DFT results

Within DFT-PBEsol, K2NiF4-type Ca2SiO4 in I4/mmm is found to have a shear modulus (VRH average) of 107.2 GPa, an isotropic Young's modulus in the Voigt–Reuss–Hill (VRH) scheme of 264.9 GPa, an elastic stiffness coefficient c11 of 283.6 GPa, an elastic stiffness coefficient c12 of 92.30 GPa and an elastic stiffness coefficient c13 of 109.8 GPa. In the lab, Ca2SiO4 (phase not stated) shows a Young's modulus of 140 GPa.
Within PET-OMat-S (machine-learned potential), Be2GeSiAs4 in I-4 is found to have a shear modulus (VRH average) of 52.50 GPa, an isotropic Young's modulus in the Voigt–Reuss–Hill (VRH) scheme of 126.6 GPa, an elastic stiffness coefficient c11 of 121.5 GPa, an elastic stiffness coefficient c12 of 46.99 GPa, an elastic stiffness coefficient c13 of 45.89 GPa and an elastic stiffness coefficient c33 of 125.2 GPa.
Within DFT-PBEsol, CaI₂ (calcium iodide) in Pnma, #62 is found to have a shear modulus (VRH average) of 6.20 GPa, an isotropic Young's modulus in the Voigt–Reuss–Hill (VRH) scheme of 15.91 GPa, a Poisson's ratio (Hill) of 0.283, a polycrystalline longitudinal sound velocity of 2.248 km/s, a speed of sound (shear waves, polycrystal) of 1.238 km/s and an elastic-constant Debye temperature T_D of 119.9 K.
Within PET-OMAD-S (machine-learned potential), Li₂Ba₂AsBi in Amm2, #38 is found to have a shear modulus (VRH average) of 23.06 GPa, an isotropic Young's modulus in the Voigt–Reuss–Hill (VRH) scheme of 55.57 GPa, a maximum zone-centre vibrational frequency of the computational cell of 371.4 cm-1, a ΔE vs. P-6m2 order of -1.229 meV atom⁻¹, a Poisson's ratio (Hill) of 0.205 and a polycrystalline longitudinal sound velocity of 3.393 km/s.
Zn₂LaSrSi₂ in P-3m1, #164 was studied in SevenNet-l3i5 (machine-learned potential), where its shear modulus (VRH average) equals 26.64 GPa, its isotropic Young's modulus in the Voigt–Reuss–Hill (VRH) scheme equals 69.11 GPa, its elastic stiffness coefficient c11 equals 114.2 GPa, its elastic stiffness coefficient c12 equals 45.48 GPa, its elastic stiffness coefficient c13 equals 36.97 GPa and its elastic stiffness coefficient c33 equals 65.92 GPa.
Within PET-OMat-S (machine-learned potential), Cu₂AgPTe₄ in P1, #1 is found to have a shear modulus (VRH average) of 11.11 GPa, an isotropic Young's modulus in the Voigt–Reuss–Hill (VRH) scheme of 30.59 GPa, a maximum zone-centre vibrational frequency of the computational cell of 271.7 cm-1, a ΔE vs. I-42m order of 49.27 meV atom⁻¹, a Poisson's ratio (Hill) of 0.377 and a polycrystalline longitudinal sound velocity of 3.097 km/s.
PuSi in Pnma was studied in DFT-r2SCAN (remark: doubtful), where its shear modulus (VRH average) equals 54.85 GPa, its isotropic Young's modulus in the Voigt–Reuss–Hill (VRH) scheme equals 133.4 GPa, its Poisson's ratio (Hill) equals 0.216, its polycrystalline longitudinal sound velocity equals 3.875 km/s, its speed of sound (shear waves, polycrystal) equals 2.333 km/s and its elastic-constant Debye temperature T_D equals 272.4 K.
Al₂PtW₄Nb in Pm, #6 was studied in PET-OMAD-S (machine-learned potential), where its shear modulus (VRH average) equals 92.21 GPa, its isotropic Young's modulus in the Voigt–Reuss–Hill (VRH) scheme equals 243.5 GPa, its Poisson's ratio (Hill) equals 0.320, its polycrystalline longitudinal sound velocity equals 4.918 km/s, its speed of sound (shear waves, polycrystal) equals 2.529 km/s and its elastic-constant Debye temperature T_D equals 338.1 K.
Within PET-MAD-S 1.6 (machine-learned potential), MoNb₂TaC₄ in P1, #1 (P1 order) is found to have a shear modulus (VRH average) of 141.8 GPa, an isotropic Young's modulus in the Voigt–Reuss–Hill (VRH) scheme of 360.3 GPa, a maximum zone-centre vibrational frequency of the computational cell of 668.0 cm-1, a Poisson's ratio (Hill) of 0.271, a polycrystalline longitudinal sound velocity of 6.859 km/s and a speed of sound (shear waves, polycrystal) of 3.846 km/s.
Al₂CoSO₈ in Cmmm, #65 was studied in SevenNet-l3i5 (machine-learned potential), where its shear modulus (VRH average) equals 98.43 GPa, its isotropic Young's modulus in the Voigt–Reuss–Hill (VRH) scheme equals 244.8 GPa, its Poisson's ratio (Hill) equals 0.244, its polycrystalline longitudinal sound velocity equals 8.268 km/s, its speed of sound (shear waves, polycrystal) equals 4.813 km/s and its elastic-constant Debye temperature T_D equals 767.4 K.
PbHgS2 in P4/mmm was studied in PET-MAD-S 1.6 (machine-learned potential), where its shear modulus (VRH average) equals 24.61 GPa, its isotropic Young's modulus in the Voigt–Reuss–Hill (VRH) scheme equals 65.14 GPa, its elastic stiffness coefficient c11 equals 95.03 GPa, its elastic stiffness coefficient c12 equals 53.09 GPa, its elastic stiffness coefficient c13 equals 38.29 GPa and its elastic stiffness coefficient c33 equals 104.6 GPa.
Within SevenNet-0 (machine-learned potential), Nb7Mo in P4/mmm is found to have a shear modulus (VRH average) of 9.71 GPa, an isotropic Young's modulus in the Voigt–Reuss–Hill (VRH) scheme of 28.64 GPa, an elastic stiffness coefficient c11 of 234.0 GPa, an elastic stiffness coefficient c12 of 173.9 GPa, an elastic stiffness coefficient c13 of 170.8 GPa and an elastic stiffness coefficient c33 of 228.8 GPa.
Within PET-OMat-S (machine-learned potential), Ag2CuAl2 in C2/m is found to have a shear modulus (VRH average) of 22.55 GPa, an isotropic Young's modulus in the Voigt–Reuss–Hill (VRH) scheme of 62.71 GPa, a Poisson's ratio (Hill) of 0.391, a polycrystalline longitudinal sound velocity of 4.204 km/s, a speed of sound (shear waves, polycrystal) of 1.781 km/s and an elastic-constant Debye temperature T_D of 240.1 K.
ZrBaGeO₅ in C2/c, #15 was studied in MACE-MPA-0 (machine-learned potential), where its shear modulus (VRH average) equals 41.52 GPa, its isotropic Young's modulus in the Voigt–Reuss–Hill (VRH) scheme equals 110.0 GPa, its Poisson's ratio (Hill) equals 0.325, its polycrystalline longitudinal sound velocity equals 5.621 km/s, its speed of sound (shear waves, polycrystal) equals 2.865 km/s and its elastic-constant Debye temperature T_D equals 382.2 K.
Within PET-OMat-S (machine-learned potential), SnNbO₄ in Cmmm, #65 is found to have a shear modulus (VRH average) of 95.44 GPa, an isotropic Young's modulus in the Voigt–Reuss–Hill (VRH) scheme of 241.5 GPa, a Poisson's ratio (Hill) of 0.265, a polycrystalline longitudinal sound velocity of 7.024 km/s, a speed of sound (shear waves, polycrystal) of 3.971 km/s and an elastic-constant Debye temperature T_D of 565.0 K.
Cu₈Au in I4/mmm, #139 was studied in GFN1-xTB (tight binding), where its shear modulus (VRH average) equals 20.12 GPa, its isotropic Young's modulus in the Voigt–Reuss–Hill (VRH) scheme equals 55.70 GPa, its elastic stiffness coefficient c11 equals 114.1 GPa, its elastic stiffness coefficient c12 equals 57.38 GPa, its elastic stiffness coefficient c13 equals 69.34 GPa and its elastic stiffness coefficient c33 equals 99.47 GPa.